First-principles data

## KRhSe2 (space group R3m), +3% biaxial strain in the (0001) plane
HSE06 results
calculated electronic band gap: 1.56 eV

## CdInN4PZn (space group Pc)
PBEsol results
calculated electronic band gap: 0.80 eV

## Ca2Co3FeP2Si2 (space group C2), -1.2% biaxial strain in the (001) plane
HSE06 results
calculated electronic band gap: 0.00 eV

## In4AlSb5 (space group R3m)
HSE06 results
calculated electronic band gap: 0.58 eV

## B4LuY3 (space group Cm), -0.8% biaxial strain in the (001) plane
r2SCAN results
calculated electronic band gap: 0.00 eV

## Hf2N2Zr (space group C2/m)
rev-vdW-DF2 results
calculated electronic band gap: 0.00 eV

## CuFePdPt (space group F222)
HSE06 results
calculated electronic band gap: 0.00 eV

## AsCl5Rb2 (space group I4mm)
HISS results
calculated electronic band gap: 4.57 eV

## AsClSe (space group C2/m)
LDA results
calculated electronic band gap: 0.83 eV

## RbKCd2Cl4Br2 (space group I4/mmm)
r2SCAN results
calculated electronic band gap: 2.11 eV

## BaPdO3 (space group P63mc), -1.2% uniaxial strain along [11-20]
B3PW91 results
calculated electronic band gap: 3.56 eV

## Ti4NiPd (space group P4/mmm)
HSE06 results
calculated electronic band gap: 0.00 eV

## Cl4K2Ni (space group P4/mmm)
PBEsol+DMFT results
calculated electronic band gap: 3.73 eV

## Li5Pd (space group P-62m), on the lattice of Mg5Pd
HSE06 results
calculated electronic band gap: 0.00 eV

## scandium monosilicide (ScSi) (space group Pnma)
r²SCAN-L results
calculated electronic band gap: 0.00 eV
lab value: ScSi (Cmcm): band gap 0 eV (metallic, no gap)

## HfSH2 (space group Pmn21)
evGW@r²SCAN results
calculated electronic band gap: 1.02 eV

## Ca2MnN2 (space group C2/m)
rMS-RPBEl results
calculated electronic band gap: 0.37 eV

## ordered Bi2AsSe1.5S0.5 (space group Cm)
HSE06 results
calculated electronic band gap: 0.59 eV

## InN2Y (space group I-42d)
HSE06 results
calculated electronic band gap: 2.38 eV

## Al2La6O (space group Fm-3m), +1.5% uniaxial strain along [110], other dimensions held
HSE06 results
calculated electronic band gap: 0.00 eV

## GeMgSe2 (space group P6_3mc)
HSE06 results
calculated electronic band gap: 1.80 eV

## LaAgIn5 (space group P4/mmm)
r2SCAN results
calculated electronic band gap: 0.00 eV

## In2PtRhTi2 (space group P-6m2)
HSE06 results
calculated electronic band gap: 0.00 eV

## ordered HgSe0.4Te0.6 (space group R3m), +0.75% uniaxial strain along [1-100]
r2SCAN results
calculated electronic band gap: 0.00 eV

## ordered Mg0.4Zn0.6S0.8Te0.2 (space group R3m)
HSE06 results
calculated electronic band gap: 1.17 eV

## ordered TiPtGe0.5Si0.5 (space group R3m), -1% biaxial strain in the (0001) plane
DSH+SOC results
calculated electronic band gap: 1.36 eV

## CsRbPb2Cl6 (space group Pmn21), on the lattice of CsRbPb2Br6
r2SCAN results
calculated electronic band gap: 3.65 eV

## AlMgSc2 (space group Fm-3m), on the lattice of MgY2Al
HSE06 results
calculated electronic band gap: 0.00 eV

## Ag2AuTlTiSe4 (space group P-42m), on the lattice of Ag2AuTlTiS4
HSE12 results
calculated electronic band gap: 2.14 eV

## InAl3P2Sb2 (space group R3m), +1% biaxial strain in the (0001) plane
HSE06 results
calculated electronic band gap: 1.13 eV

## BrCs2I5MnSr (space group I4mm)
r2SCAN results
calculated electronic band gap: 2.95 eV

## Sr3CaO4 (space group Pm-3m)
HSE06 results
calculated electronic band gap: 4.84 eV